Relaxed structures from a DFT study of the reaction PHC(CH3)3* → PC(CH3)3* + H* (decomposition of an adsorbed fragment; the group's H moves to a surface Ge atom that is three or more bonds from its site, and its P atom bonds to a surface Si atom that is two bonds from its site) at the two atoms of one dimer (Si-PHC(CH3)3 and Si-H) on otherwise clean Si0.5Ge0.5(001)-2×1, strained to the lattice of Si (−2.0%)

They can include metastable forms and reference structures, such as a clean host or a free molecule. Learned potentials proposed many of the starting structures, and made any amorphous part.

A slab (C4Ge55H43PSi57), relaxed in r2SCAN+rVV10 with the first 64 atoms held:
160
Lattice="15.3748 0 0 0 15.3748 0 0 0 27.5" pbc="T T F"
H 1.922 0.803 6.033
H 5.766 0.766 6
H 9.609 0.803 6.033
H 13.453 0.766 6
H 1.922 3.04 6.033
H 9.609 3.04 6.033
H 5.766 3.078 6
H 13.453 3.078 6
H 1.922 4.647 6.033
H 5.766 4.647 6.033
H 9.609 4.61 6
H 13.453 4.61 6
H 1.922 6.884 6.033
H 5.766 6.884 6.033
H 9.609 6.921 6
H 13.453 6.921 6
H 1.922 8.453 6
H 5.766 8.453 6
H 9.609 8.453 6
H 13.453 8.491 6.033
H 13.453 10.728 6.033
H 1.922 10.765 6
H 5.766 10.765 6
H 9.609 10.765 6
H 1.922 12.335 6.033
H 5.766 12.335 6.033
H 9.609 12.297 6
H 13.453 12.335 6.033
H 1.922 14.571 6.033
H 5.766 14.571 6.033
H 9.609 14.609 6
H 13.453 14.571 6.033
Si 1.922 1.922 7.018
Ge 5.766 1.922 7.018
Si 9.609 1.922 7.018
Ge 13.453 1.922 7.018
Si 1.922 5.766 7.018
Si 5.766 5.766 7.018
Ge 9.609 5.766 7.018
Ge 13.453 5.766 7.018
Ge 1.922 9.609 7.018
Ge 5.766 9.609 7.018
Ge 9.609 9.609 7.018
Si 13.453 9.609 7.018
Si 1.922 13.453 7.018
Si 5.766 13.453 7.018
Ge 9.609 13.453 7.018
Si 13.453 13.453 7.018
Si 0 1.922 8.424
Ge 3.844 1.922 8.424
Si 7.687 1.922 8.424
Ge 11.531 1.922 8.424
Ge 0 5.766 8.424
Si 3.844 5.766 8.424
Ge 7.687 5.766 8.424
Ge 11.531 5.766 8.424
Ge 0 9.609 8.424
Si 3.844 9.609 8.424
Si 7.687 9.609 8.424
Si 11.531 9.609 8.424
Ge 0 13.453 8.424
Ge 3.844 13.453 8.424
Si 7.687 13.453 8.424
Si 11.531 13.453 8.424
Si 15.323 0.031 9.808
Ge 7.655 3.819 9.844
Si 3.896 3.874 9.798
Ge 3.837 7.678 9.812
Ge 7.665 7.709 9.841
Ge 11.566 7.704 9.821
Si 15.369 7.681 9.805
Ge 3.865 11.509 9.821
Si 7.688 11.534 9.764
Si 11.567 11.548 9.76
Si 15.365 11.541 9.806
Si 7.688 15.364 9.817
Si 11.557 3.849 9.858
Ge 15.314 3.814 9.852
Ge 11.535 15.335 9.883
Ge 3.848 15.371 9.884
Si 9.632 11.562 11.048
Si 1.851 0.037 11.144
Ge 1.972 3.816 11.143
Si 9.627 7.642 11.131
Si 1.88 7.709 11.133
Si 1.899 11.518 11.11
Ge 9.608 3.819 11.226
Si 9.564 15.34 11.237
Ge 5.81 0 11.344
Si 13.474 0.035 11.294
Si 13.417 3.825 11.318
Ge 5.742 3.865 11.349
Ge 5.735 7.647 11.332
Ge 13.505 7.687 11.279
Ge 5.815 11.531 11.272
Ge 13.465 11.573 11.257
Si 9.662 9.62 12.282
Si 1.908 9.629 12.443
Si 1.92 1.899 12.528
Ge 1.916 5.791 12.541
Ge 1.887 13.452 12.484
Si 9.594 1.872 12.586
Ge 9.563 5.813 12.625
Si 13.558 9.635 12.65
Si 9.536 13.351 12.569
Si 13.405 1.928 12.715
Ge 5.715 9.602 12.738
Si 13.498 13.509 12.695
Ge 5.738 1.928 12.835
Ge 13.475 5.748 12.776
Ge 5.765 13.421 12.826
Ge 5.828 5.777 12.903
Si 7.878 9.594 13.727
Ge 11.52 9.54 13.832
Ge 0.03 1.888 14.031
Si 0.113 9.549 13.977
Si 3.664 9.705 14.005
Ge 11.498 13.666 14.034
Ge 11.427 1.935 14.084
Si 3.691 2.011 14.085
Ge 11.453 5.762 14.131
Si 0.082 5.929 14.117
Si 3.711 13.285 14.072
Si 0.033 13.607 14.07
Ge 7.774 2.08 14.197
Ge 3.768 5.642 14.217
Si 7.754 13.33 14.194
Ge 7.825 5.773 14.374
Si 0.915 11.588 14.746
Si 0.944 3.911 14.847
Si 2.792 7.698 14.804
Ge 10.724 11.552 14.832
Si 8.68 0.004 14.872
Ge 2.849 15.33 14.884
Si 10.862 7.767 15.251
Si 8.496 8 15.308
Si 8.353 11.254 15.265
Si 10.815 3.845 15.38
Si 0.565 7.784 15.519
Ge 3.173 11.489 15.632
Ge 0.468 0.028 15.688
Ge 10.965 0.056 15.668
Ge 3.2 3.758 15.751
Ge 8.356 3.845 15.906
H 5.525 9.737 16.062
H 5.82 8.054 16.53
H 11.462 7.944 16.604
H 11.592 3.801 16.658
C 5.62 9.06 16.913
P 8.403 9.655 17.011
H 4.654 9.044 17.432
H 6.198 11.632 17.648
C 6.719 9.526 17.856
C 6.377 10.898 18.438
H 7.207 7.526 18.583
C 6.908 8.5 18.979
H 5.463 10.824 19.034
H 7.175 11.27 19.084
H 5.959 8.368 19.507
H 7.66 8.825 19.698

A slab (C4Ge55H43PSi57), relaxed in r2SCAN+rVV10 with the first 64 atoms held:
160
Lattice="15.3748 0 0 0 15.3748 0 0 0 27.5" pbc="T T F"
H 1.922 0.803 6.033
H 5.766 0.766 6
H 9.609 0.803 6.033
H 13.453 0.766 6
H 1.922 3.04 6.033
H 9.609 3.04 6.033
H 5.766 3.078 6
H 13.453 3.078 6
H 1.922 4.647 6.033
H 5.766 4.647 6.033
H 9.609 4.61 6
H 13.453 4.61 6
H 1.922 6.884 6.033
H 5.766 6.884 6.033
H 9.609 6.921 6
H 13.453 6.921 6
H 1.922 8.453 6
H 5.766 8.453 6
H 9.609 8.453 6
H 13.453 8.491 6.033
H 13.453 10.728 6.033
H 1.922 10.765 6
H 5.766 10.765 6
H 9.609 10.765 6
H 1.922 12.335 6.033
H 5.766 12.335 6.033
H 9.609 12.297 6
H 13.453 12.335 6.033
H 1.922 14.571 6.033
H 5.766 14.571 6.033
H 9.609 14.609 6
H 13.453 14.571 6.033
Si 1.922 1.922 7.018
Ge 5.766 1.922 7.018
Si 9.609 1.922 7.018
Ge 13.453 1.922 7.018
Si 1.922 5.766 7.018
Si 5.766 5.766 7.018
Ge 9.609 5.766 7.018
Ge 13.453 5.766 7.018
Ge 1.922 9.609 7.018
Ge 5.766 9.609 7.018
Ge 9.609 9.609 7.018
Si 13.453 9.609 7.018
Si 1.922 13.453 7.018
Si 5.766 13.453 7.018
Ge 9.609 13.453 7.018
Si 13.453 13.453 7.018
Si 0 1.922 8.424
Ge 3.844 1.922 8.424
Si 7.687 1.922 8.424
Ge 11.531 1.922 8.424
Ge 0 5.766 8.424
Si 3.844 5.766 8.424
Ge 7.687 5.766 8.424
Ge 11.531 5.766 8.424
Ge 0 9.609 8.424
Si 3.844 9.609 8.424
Si 7.687 9.609 8.424
Si 11.531 9.609 8.424
Ge 0 13.453 8.424
Ge 3.844 13.453 8.424
Si 7.687 13.453 8.424
Si 11.531 13.453 8.424
Si 15.314 0.029 9.81
Ge 7.655 3.82 9.843
Ge 15.321 3.814 9.847
Si 3.896 3.873 9.797
Si 11.562 3.851 9.85
Ge 3.849 7.679 9.816
Ge 7.681 7.707 9.848
Ge 11.578 7.703 9.818
Si 15.371 7.684 9.808
Ge 3.868 11.508 9.825
Si 7.693 11.532 9.766
Si 11.564 11.548 9.766
Si 15.356 11.54 9.812
Si 7.67 15.373 9.797
Ge 11.528 15.336 9.877
Ge 3.84 15.369 9.887
Si 1.842 0.033 11.147
Ge 1.973 3.814 11.144
Si 1.889 7.714 11.131
Si 9.651 7.682 11.138
Si 1.897 11.52 11.108
Si 9.628 11.569 11.057
Ge 9.617 3.826 11.219
Si 9.535 15.329 11.196
Si 13.464 0.008 11.296
Si 13.42 3.821 11.305
Ge 5.743 3.859 11.349
Ge 5.751 7.664 11.342
Ge 13.508 7.711 11.288
Ge 5.821 11.528 11.275
Ge 13.459 11.57 11.273
Ge 5.807 15.358 11.344
Si 9.708 9.64 12.318
Si 1.91 9.633 12.443
Si 1.92 1.898 12.53
Si 9.582 1.86 12.543
Ge 1.922 5.793 12.531
Ge 1.878 13.449 12.49
Si 9.546 13.393 12.534
Ge 9.562 5.823 12.618
Si 13.425 1.921 12.688
Si 13.529 9.639 12.691
Si 13.448 13.501 12.725
Ge 5.724 1.916 12.827
Ge 13.508 5.747 12.751
Ge 5.746 9.614 12.764
Ge 5.785 13.411 12.841
Ge 5.81 5.775 12.895
Si 7.921 9.594 13.751
Ge 11.498 9.617 13.906
Ge 0.029 1.874 14.037
Si 0.113 9.548 13.976
Si 3.671 9.72 14.004
Ge 11.408 13.542 14.018
Ge 11.452 1.822 14.058
Si 3.686 2.01 14.091
Ge 11.514 5.826 14.143
Si 0.098 5.927 14.114
Si 3.715 13.287 14.069
Si 0.012 13.591 14.067
Ge 7.781 1.985 14.162
Ge 3.759 5.652 14.217
Si 7.788 13.276 14.201
Ge 7.812 5.789 14.36
Si 0.941 3.899 14.844
Si 2.792 7.715 14.798
Si 0.914 11.584 14.751
Si 10.542 3.833 14.894
Ge 2.848 15.325 14.885
Si 8.723 15.308 14.907
Si 10.86 7.796 15.276
Si 8.49 7.982 15.332
Si 8.455 11.227 15.31
Ge 10.871 11.522 15.252
Si 0.569 7.784 15.519
Ge 3.174 11.496 15.635
Ge 0.465 0.008 15.687
Ge 3.197 3.763 15.749
Ge 11.012 15.349 15.703
Ge 8.315 3.806 15.84
H 5.479 9.694 16.02
H 5.783 7.999 16.435
H 11.459 7.892 16.638
H 11.459 11.464 16.671
C 5.556 8.987 16.847
P 8.327 9.606 17.051
H 4.574 8.939 17.335
H 6.104 11.544 17.663
C 6.619 9.436 17.836
C 6.249 10.79 18.44
H 7.096 7.422 18.53
C 6.776 8.383 18.939
H 5.309 10.699 18.994
H 7.018 11.144 19.13
H 5.81 8.23 19.429
H 7.499 8.694 19.693

A slab (C4Ge55H43PSi57), relaxed in r2SCAN+rVV10 with the first 64 atoms held:
160
Lattice="15.3748 0 0 0 15.3748 0 0 0 27.5" pbc="T T F"
H 1.922 0.803 6.033
H 5.766 0.766 6
H 9.609 0.803 6.033
H 13.453 0.766 6
H 1.922 3.04 6.033
H 9.609 3.04 6.033
H 5.766 3.078 6
H 13.453 3.078 6
H 1.922 4.647 6.033
H 5.766 4.647 6.033
H 9.609 4.61 6
H 13.453 4.61 6
H 1.922 6.884 6.033
H 5.766 6.884 6.033
H 9.609 6.921 6
H 13.453 6.921 6
H 1.922 8.453 6
H 5.766 8.453 6
H 9.609 8.453 6
H 13.453 8.491 6.033
H 13.453 10.728 6.033
H 1.922 10.765 6
H 5.766 10.765 6
H 9.609 10.765 6
H 1.922 12.335 6.033
H 5.766 12.335 6.033
H 9.609 12.297 6
H 13.453 12.335 6.033
H 1.922 14.571 6.033
H 5.766 14.571 6.033
H 9.609 14.609 6
H 13.453 14.571 6.033
Si 1.922 1.922 7.018
Ge 5.766 1.922 7.018
Si 9.609 1.922 7.018
Ge 13.453 1.922 7.018
Si 1.922 5.766 7.018
Si 5.766 5.766 7.018
Ge 9.609 5.766 7.018
Ge 13.453 5.766 7.018
Ge 1.922 9.609 7.018
Ge 5.766 9.609 7.018
Ge 9.609 9.609 7.018
Si 13.453 9.609 7.018
Si 1.922 13.453 7.018
Si 5.766 13.453 7.018
Ge 9.609 13.453 7.018
Si 13.453 13.453 7.018
Si 0 1.922 8.424
Ge 3.844 1.922 8.424
Si 7.687 1.922 8.424
Ge 11.531 1.922 8.424
Ge 0 5.766 8.424
Si 3.844 5.766 8.424
Ge 7.687 5.766 8.424
Ge 11.531 5.766 8.424
Ge 0 9.609 8.424
Si 3.844 9.609 8.424
Si 7.687 9.609 8.424
Si 11.531 9.609 8.424
Ge 0 13.453 8.424
Ge 3.844 13.453 8.424
Si 7.687 13.453 8.424
Si 11.531 13.453 8.424
Si 15.322 0.032 9.807
Ge 7.655 3.819 9.843
Si 3.896 3.875 9.798
Ge 3.837 7.678 9.812
Ge 7.665 7.709 9.841
Ge 11.565 7.704 9.821
Si 15.369 7.681 9.805
Ge 3.865 11.509 9.822
Si 7.688 11.534 9.765
Si 11.568 11.548 9.759
Si 15.366 11.541 9.807
Si 7.688 15.364 9.817
Si 11.556 3.849 9.859
Ge 15.313 3.814 9.852
Ge 11.534 15.336 9.882
Ge 3.848 15.372 9.884
Si 9.632 11.56 11.047
Si 1.85 0.037 11.143
Ge 1.971 3.816 11.142
Si 9.627 7.641 11.131
Si 1.881 7.709 11.134
Si 1.9 11.517 11.112
Ge 9.607 3.816 11.227
Si 9.564 15.339 11.237
Ge 5.81 0 11.344
Si 13.474 0.037 11.293
Si 13.416 3.825 11.318
Ge 5.742 3.865 11.349
Ge 5.735 7.647 11.333
Ge 13.505 7.687 11.278
Ge 5.814 11.53 11.273
Ge 13.465 11.574 11.256
Si 9.662 9.618 12.282
Si 1.911 9.628 12.445
Si 1.919 1.899 12.528
Ge 1.916 5.79 12.539
Ge 1.887 13.452 12.483
Si 9.592 1.869 12.589
Ge 9.564 5.812 12.624
Si 13.558 9.635 12.649
Si 9.536 13.349 12.566
Si 13.404 1.929 12.715
Ge 5.715 9.602 12.741
Si 13.497 13.51 12.692
Ge 5.737 1.928 12.835
Ge 13.476 5.748 12.775
Ge 5.764 13.421 12.826
Ge 5.829 5.777 12.904
Si 7.878 9.596 13.728
Ge 11.521 9.539 13.831
Ge 0.03 1.89 14.03
Si 0.113 9.55 13.975
Si 3.666 9.706 14.011
Ge 11.498 13.669 14.03
Ge 11.427 1.936 14.085
Si 3.69 2.013 14.084
Ge 11.455 5.761 14.129
Si 0.083 5.93 14.116
Si 3.71 13.287 14.073
Si 0.03 13.61 14.068
Ge 7.77 2.086 14.201
Ge 3.768 5.641 14.214
Si 7.756 13.335 14.189
Ge 7.828 5.772 14.375
Si 0.91 11.591 14.742
Si 0.944 3.912 14.846
Si 2.793 7.697 14.804
Ge 10.725 11.554 14.825
Si 8.679 0.01 14.87
Ge 2.848 15.332 14.882
Si 10.864 7.765 15.25
Si 8.499 8.001 15.307
Si 8.356 11.259 15.265
Si 10.813 3.847 15.38
Si 0.566 7.785 15.517
Ge 3.166 11.493 15.633
Ge 0.467 0.03 15.687
Ge 10.964 0.057 15.667
Ge 3.2 3.759 15.75
Ge 8.355 3.848 15.908
H 5.539 9.855 16.107
H 5.802 8.144 16.483
H 11.464 7.942 16.603
H 11.59 3.803 16.658
C 5.628 9.132 16.92
P 8.422 9.658 17.01
H 4.668 9.11 17.45
H 6.274 11.649 17.778
C 6.749 9.524 17.871
H 7.187 7.476 18.487
C 6.445 10.871 18.527
C 6.929 8.438 18.938
H 5.537 10.787 19.131
H 7.259 11.192 19.181
H 5.988 8.309 19.481
H 7.707 8.702 19.655

A slab (C4Ge55H43PSi57), relaxed in r2SCAN+rVV10 with the first 64 atoms held:
160
Lattice="15.3748 0 0 0 15.3748 0 0 0 27.5" pbc="T T F"
H 1.922 0.803 6.033
H 5.766 0.766 6
H 9.609 0.803 6.033
H 13.453 0.766 6
H 1.922 3.04 6.033
H 9.609 3.04 6.033
H 5.766 3.078 6
H 13.453 3.078 6
H 1.922 4.647 6.033
H 5.766 4.647 6.033
H 9.609 4.61 6
H 13.453 4.61 6
H 1.922 6.884 6.033
H 5.766 6.884 6.033
H 9.609 6.921 6
H 13.453 6.921 6
H 1.922 8.453 6
H 5.766 8.453 6
H 9.609 8.453 6
H 13.453 8.491 6.033
H 13.453 10.728 6.033
H 1.922 10.765 6
H 5.766 10.765 6
H 9.609 10.765 6
H 1.922 12.335 6.033
H 5.766 12.335 6.033
H 9.609 12.297 6
H 13.453 12.335 6.033
H 1.922 14.571 6.033
H 5.766 14.571 6.033
H 9.609 14.609 6
H 13.453 14.571 6.033
Si 1.922 1.922 7.018
Ge 5.766 1.922 7.018
Si 9.609 1.922 7.018
Ge 13.453 1.922 7.018
Si 1.922 5.766 7.018
Si 5.766 5.766 7.018
Ge 9.609 5.766 7.018
Ge 13.453 5.766 7.018
Ge 1.922 9.609 7.018
Ge 5.766 9.609 7.018
Ge 9.609 9.609 7.018
Si 13.453 9.609 7.018
Si 1.922 13.453 7.018
Si 5.766 13.453 7.018
Ge 9.609 13.453 7.018
Si 13.453 13.453 7.018
Si 0 1.922 8.424
Ge 3.844 1.922 8.424
Si 7.687 1.922 8.424
Ge 11.531 1.922 8.424
Ge 0 5.766 8.424
Si 3.844 5.766 8.424
Ge 7.687 5.766 8.424
Ge 11.531 5.766 8.424
Ge 0 9.609 8.424
Si 3.844 9.609 8.424
Si 7.687 9.609 8.424
Si 11.531 9.609 8.424
Ge 0 13.453 8.424
Ge 3.844 13.453 8.424
Si 7.687 13.453 8.424
Si 11.531 13.453 8.424
Si 15.322 0.032 9.808
Ge 7.655 3.819 9.843
Si 3.896 3.875 9.798
Ge 3.837 7.678 9.812
Ge 7.665 7.709 9.841
Ge 11.566 7.704 9.821
Si 15.368 7.681 9.805
Ge 3.865 11.509 9.821
Si 7.688 11.534 9.765
Si 11.567 11.548 9.76
Si 15.365 11.541 9.807
Si 7.688 15.364 9.817
Si 11.557 3.849 9.859
Ge 15.313 3.814 9.852
Ge 11.535 15.335 9.882
Ge 3.848 15.371 9.884
Si 9.632 11.561 11.048
Si 1.851 0.037 11.143
Ge 1.971 3.816 11.143
Si 9.627 7.641 11.131
Si 1.88 7.708 11.133
Si 1.899 11.517 11.111
Ge 9.608 3.819 11.226
Si 9.564 15.34 11.237
Ge 5.81 0 11.344
Si 13.474 0.036 11.294
Si 13.416 3.825 11.318
Ge 5.742 3.865 11.348
Ge 5.735 7.646 11.332
Ge 13.505 7.687 11.279
Ge 5.815 11.53 11.272
Ge 13.465 11.573 11.257
Si 9.662 9.619 12.282
Si 1.909 9.628 12.442
Si 1.92 1.899 12.528
Ge 1.916 5.79 12.539
Ge 1.887 13.452 12.484
Si 9.593 1.871 12.587
Ge 9.562 5.813 12.625
Si 9.536 13.35 12.568
Si 13.405 1.929 12.715
Ge 5.715 9.602 12.738
Si 13.557 9.635 12.651
Si 13.498 13.509 12.694
Ge 5.737 1.928 12.834
Ge 13.475 5.748 12.777
Ge 5.764 13.421 12.826
Ge 5.828 5.777 12.903
Si 7.878 9.595 13.728
Ge 11.519 9.539 13.832
Ge 0.031 1.89 14.031
Si 0.114 9.55 13.976
Si 3.665 9.704 14.006
Ge 11.498 13.668 14.033
Ge 11.428 1.937 14.084
Si 3.69 2.012 14.085
Ge 11.453 5.762 14.132
Si 0.083 5.93 14.117
Si 3.71 13.286 14.072
Si 0.032 13.608 14.07
Ge 7.772 2.083 14.196
Ge 3.768 5.641 14.215
Si 7.754 13.333 14.193
Ge 7.826 5.77 14.376
Si 0.914 11.589 14.745
Si 0.945 3.912 14.847
Si 2.793 7.697 14.804
Ge 10.724 11.553 14.829
Si 8.678 0.008 14.871
Ge 2.849 15.331 14.883
Si 10.86 7.767 15.252
Si 8.494 8.001 15.31
Si 8.353 11.257 15.266
Si 10.812 3.847 15.38
Si 0.566 7.785 15.518
Ge 3.173 11.489 15.63
Ge 0.468 0.029 15.688
Ge 10.964 0.058 15.666
Ge 3.201 3.759 15.75
Ge 8.353 3.844 15.906
H 5.529 9.744 16.06
H 5.821 8.065 16.539
H 11.459 7.945 16.605
H 11.589 3.802 16.658
C 5.621 9.072 16.916
P 8.405 9.661 17.014
H 4.655 9.061 17.433
H 6.199 11.648 17.638
C 6.72 9.544 17.858
C 6.379 10.919 18.432
H 7.213 7.55 18.599
C 6.904 8.524 18.987
H 5.466 10.85 19.032
H 7.179 11.295 19.073
H 5.952 8.387 19.507
H 7.649 8.857 19.711

A slab (C4Ge55H43PSi57), relaxed in r2SCAN+rVV10 with the first 64 atoms held:
160
Lattice="15.3748 0 0 0 15.3748 0 0 0 27.5" pbc="T T F"
H 1.922 0.803 6.033
H 5.766 0.766 6
H 9.609 0.803 6.033
H 13.453 0.766 6
H 1.922 3.04 6.033
H 9.609 3.04 6.033
H 5.766 3.078 6
H 13.453 3.078 6
H 1.922 4.647 6.033
H 5.766 4.647 6.033
H 9.609 4.61 6
H 13.453 4.61 6
H 1.922 6.884 6.033
H 5.766 6.884 6.033
H 9.609 6.922 6
H 13.453 6.922 6
H 1.922 8.453 6
H 5.766 8.453 6
H 9.609 8.453 6
H 13.453 8.491 6.033
H 13.453 10.728 6.033
H 1.922 10.765 6
H 5.766 10.765 6
H 9.609 10.765 6
H 1.922 12.335 6.033
H 5.766 12.335 6.033
H 9.609 12.297 6
H 13.453 12.335 6.033
H 1.922 14.571 6.033
H 5.766 14.571 6.033
H 9.609 14.609 6
H 13.453 14.571 6.033
Si 1.922 1.922 7.018
Ge 5.766 1.922 7.018
Si 9.609 1.922 7.018
Ge 13.453 1.922 7.018
Si 1.922 5.766 7.018
Si 5.766 5.766 7.018
Ge 9.609 5.766 7.018
Ge 13.453 5.766 7.018
Ge 1.922 9.609 7.018
Ge 5.766 9.609 7.018
Ge 9.609 9.609 7.018
Si 13.453 9.609 7.018
Si 1.922 13.453 7.018
Si 5.766 13.453 7.018
Ge 9.609 13.453 7.018
Si 13.453 13.453 7.018
Si 0 1.922 8.424
Ge 3.844 1.922 8.424
Si 7.687 1.922 8.424
Ge 11.531 1.922 8.424
Ge 0 5.766 8.424
Si 3.844 5.766 8.424
Ge 7.687 5.766 8.424
Ge 11.531 5.766 8.424
Ge 0 9.609 8.424
Si 3.844 9.609 8.424
Si 7.687 9.609 8.424
Si 11.531 9.609 8.424
Ge 0 13.453 8.424
Ge 3.844 13.453 8.424
Si 7.687 13.453 8.424
Si 11.531 13.453 8.424
Si 7.673 0.004 9.797
Si 15.315 0.03 9.815
Ge 7.66 3.815 9.822
Si 11.612 3.824 9.814
Ge 15.328 3.812 9.848
Si 3.872 3.86 9.771
Ge 3.836 7.698 9.811
Ge 7.676 7.716 9.843
Ge 11.587 7.735 9.813
Si 15.373 7.688 9.815
Ge 3.877 11.498 9.843
Si 7.691 11.525 9.79
Si 11.519 11.523 9.805
Si 15.347 11.533 9.826
Ge 3.841 0.001 9.886
Ge 11.535 15.353 9.878
Si 1.845 0.027 11.15
Ge 9.664 3.744 11.117
Ge 1.975 3.815 11.149
Si 1.887 7.712 11.145
Si 9.654 7.765 11.117
Si 1.896 11.511 11.119
Si 9.544 0.009 11.194
Si 9.586 11.499 11.159
Si 13.466 0.013 11.309
Ge 5.717 3.824 11.278
Si 13.438 3.808 11.312
Ge 5.736 7.732 11.325
Ge 13.509 7.714 11.298
Ge 5.831 11.504 11.321
Ge 13.435 11.549 11.291
Ge 5.808 15.365 11.339
Ge 9.813 5.784 12.321
Si 1.905 1.896 12.526
Ge 1.97 5.788 12.549
Si 1.9 9.626 12.466
Ge 1.894 13.445 12.498
Si 9.564 13.439 12.477
Si 9.553 1.898 12.602
Si 9.528 9.586 12.556
Si 13.399 1.916 12.721
Ge 13.555 5.743 12.742
Ge 5.734 5.766 12.717
Si 13.493 9.625 12.739
Si 13.473 13.487 12.724
Ge 5.709 1.932 12.823
Ge 5.783 13.427 12.828
Ge 5.787 9.608 12.884
Ge 7.914 5.814 13.698
Ge 0.023 1.864 14.047
Ge 11.516 5.769 14.043
Si 0.102 9.533 14.007
Ge 11.461 9.524 14.018
Si 3.671 9.701 14.027
Ge 11.437 13.605 14.014
Ge 11.403 1.864 14.09
Si 3.672 1.996 14.08
Si 0.133 5.907 14.115
Si 3.731 13.268 14.086
Si 7.831 13.325 14.087
Si 0.032 13.569 14.077
Ge 3.823 5.639 14.244
Si 7.818 9.589 14.224
Ge 7.71 2.034 14.262
Si 2.819 7.69 14.817
Si 0.933 11.561 14.783
Si 0.965 3.881 14.85
Ge 10.507 11.552 14.889
Ge 2.85 15.306 14.888
Si 8.708 15.337 14.91
Si 10.903 3.864 15.298
Si 8.407 7.49 15.303
Si 10.802 7.638 15.305
Ge 8.48 4.168 15.376
Si 0.589 7.754 15.528
Si 8.237 11.511 15.593
Ge 10.991 -0.001 15.714
Ge 3.203 11.476 15.664
Ge 0.469 15.371 15.692
Ge 3.228 3.741 15.754
H 11.486 3.877 16.672
P 7.412 5.888 16.671
H 11.427 7.685 16.657
H 10.054 5.432 18.146
H 9.729 7.164 18.293
C 7.958 5.921 18.475
H 8.16 3.755 18.609
C 9.447 6.177 18.665
H 7.367 8.01 18.695
H 6.515 4.34 18.91
H 6.07 6.857 19.045
C 7.574 4.56 19.06
C 7.142 7.036 19.137
H 9.698 6.136 19.73
H 7.774 4.558 20.135
H 7.393 7.088 20.2
